Crystal	Symmetry	Method	Remark	ΔH_f [eV atom⁻¹]
molybdenum boride (MoB4)	P63/mmc, #194	SCAN	-	-0.22
Ta3Mo2Rh intermetallic	P4/mmm, #123	rSCAN	doubtful: it includes the strain energy of another functional's geometry	-0.31
Mg2RuPtCu4 intermetallic	I4/mmm, #139	DFT-LDA	doubtful: it includes the strain energy of another functional's geometry	-0.08
strontium magnesium selenide (SrMgSe4)	I222, #23	DFT (r2SCAN)	-	-1.18
MgHgSn2P4	I-4	WC	doubtful: it includes the strain energy of another functional's geometry	-0.14
LaZn2P2	I4/mmm	MS-B86bl	-	-0.64
Lu3ZrO	Pm-3m	OFR2	-	-1.11
Mg2Sc2Rh3 intermetallic	R-3m, #166	DFT (PBEsol)	-	-0.64
VCr3Se3S3	P1, #1	DFT (PBEsol)	not the ground state	-0.67
KIrSe2	R3m	DFT (r2SCAN)	-	-0.77
CdMgSeTe	I212121, #24	PBEsol+D3(BJ)	doubtful: it includes the strain energy of another functional's geometry	-0.63
TeSeO4	Pmc21, #26	rVV10	-	-0.93
RuNi2Ge3	P4/mmm	MACE-MPA-0 (machine-learned potential)	-	-0.10
Pt3Cd2Cu intermetallic	P-3m1, #164	OFR2	-	-0.15
rubidium lanthanum silver iodide (Rb2LaAgI6)	P-3m1, #164	DFT (r2SCAN)	-	-1.58
Ti3PtCo2 intermetallic	P4/mmm, #123	DFT (PBEsol)	-	-0.57
lanthanum cobalt aluminum silicide (La2Co2AlSi)	P4mm, #99	DFT (PBEsol)	-	-0.53
InSbS3	Pmn21	r²SCAN+D3(BJ)	-	-0.53
YPdAg4 intermetallic	R3m, #160	r²SCAN-L	-	-0.26
Pd2Cl3F5	Cm, #8	PET-MAD-S 1.6 (machine-learned potential)	-	-0.99
ordered Ba0.5Ca0.5Si2	C2221, #20	SCAN	doubtful: it includes the strain energy of another functional's geometry	-0.35
LiZnAsO4	I-4, #82	RPA@r²SCAN	-	-1.83
HfPdNi	I4mm	AM05	-	-0.60
Pb3Ge2S2Se3	R3m	DFT (PBEsol)	-	-0.41
palladium silver nitride (PdAg3N)	Pm-3m, #221	DFT (PBEsol)	-	0.49
barium yttrium oxide (Ba3Y4O9)	R3, #146	DFT-LDA	doubtful: it includes the strain energy of another functional's geometry	-3.53
hafnium tantalum niobium carbide (HfTa4NbC6)	P3m1, #156	PET-MAD-S 1.6 (machine-learned potential)	-	-0.80
MgZnGa intermetallic	I4mm, #107	SCAN	doubtful: it includes the strain energy of another functional's geometry	-0.05
KGaPo2	I4/mcm, #140	DFT (PBEsol)	-	-0.48
magnesium hafnium fluoride (MgHfF6)	Fm-3m, #225	SCAN+rVV10	-	-4.05
Sc2GeS	R-3m	DFT-LDA	-	-1.52
titanium oxide (Ti4O5)	I4/m, #87	MACE-MPA-0 (machine-learned potential)	-	-2.83